Computed values

Ta2AgPdAl2 in C2/m / r2SCAN / density of states within about 0.2 eV of the Fermi level: 0.618 states/eV per atom
Ba2CaNbO6 in C2/m, -3% uniaxial strain along [100] / MS-PBEl / density of states within about 0.2 eV of the Fermi level: 0.915 states/eV per atom
Co2Sn3 in P-3m1, on the lattice of Co2In3 / AM05+SOC / density of states within about 0.2 eV of the Fermi level: 0.549 states/eV per atom
La2AsSe in Pmmn / HSE06 / density of states within about 0.2 eV of the Fermi level: 0.259 states/eV per atom